Calculations on Ba1 S2 (space group C2/c) (shear strain of +2.25% between the [100] and [010] directions) with PBE yield a mean NN distance of 2.478 Å, a minimum first-shell distance around Ba of 3.167 Å and a maximum first-shell Ba–neighbour separation r_max of 3.284 Å.

Calculations on ordered Hf0.5Zr0.5O2 (space group Pc) (ε = -2.4% along [001], all other strain components zero) with PBEsol yield a mean NN distance of 2.055 Å, a minimum first-shell distance around O of 2.026 Å and a maximum first-shell O–neighbour separation r_max of 2.226 Å.